- SnAg6Ca3Si5 (space group Fmm2, orthorhombic): DFT-r2SCAN average bond length from Sn to its 5 closest atoms 2.723 angstrom